Calculated properties

## Mg4S2I3Br in Cm, No. 8
PET-OMat-S+D3(BJ) (machine-learned potential) results
ΔEf: -1.5 eV/atom

## Pd4Tl3 in R-3, No. 148
PBEsol results
remark: without LO-TO splitting
maximum zone-center phonon frequency (no LO-TO splitting): 189 cm^-1

## Ta4WCr3N4 in Amm2, No. 38
PBEsol results
lowest zone-center optical phonon frequency (negative if imaginary): 107.7 cm^-1

## Mg6MnO8 in Fm-3m, No. 225
PET-OMat-S (machine-learned potential) results
incompressibility: 135 GPa

## Ca3Cd in Cmcm, No. 63
PBEsol results
volume per atom: 35 Å³ per atom

## Mg2Cd5Te7 in R3m, No. 160, +2.25% (0001) biaxial strain
HSE12s results
calculated lowest direct bandgap: 1.702 eV

## Co2NiGe in P4/mmm
LDA results
remark: doubtful: it relaxed to a cell whose proportions differ from the given one's by over 8%
density of states within about 0.2 eV of the Fermi energy: 1.342 states/eV per atom
mean Fermi speed: 1.865 10⁵ m/s
highest spin moment of any atom: 0.001 μB

## MgSnN2 in R-3m, No. 166
HSE06 results
remark: without LO-TO splitting
maximum zone-center phonon frequency (no LO-TO splitting): 626 cm^-1

## Zr6CO2 in P-31m, No. 162
PBEsol results
incompressibility: 171 GPa

## Ta2VMo5 in I4/mmm, No. 139
r²SCAN results
density: 11.70 g/cm^3
average nearest-neighbor distance: 2.723 Å
lattice constant a: 4.475 Å
unit-cell parameter c: 12.66 Å
mean distance d_avg of the 8 nearest atoms from the V site: 2.711 Å

## Au2Ag3NiIn2 in Amm2, No. 38
PBEsol results
density of states within about 0.2 eV of the Fermi energy: 0.367 states/eV per atom
modulus of rigidity (Hill average): 29.85 GPa
E_VRH: 83.10 GPa
ν (Hill average): 0.392
polycrystalline P-wave velocity: 3.686 km s⁻¹
aggregate shear-wave velocity VS: 1.553 km s⁻¹

## wurtzite MgS in P63mc
HSE06 results
calculated Eg: 4.5 eV

## LiNbIrAl in P-42m, No. 111
WC results
calculated Eg: 0.0 eV

## C18H12N2S2 in P-1, No. 2
HSEsol results
calculated lowest direct bandgap: 1.267 eV

## Li2NaTa3O9 in P-3m1, No. 164
DD-PBE0 results
calculated Eg: 3.9 eV

## Ir2Si in P-62m, No. 189
SevenNet-0 (machine-learned potential) results
volume per atom: 14 Å³ per atom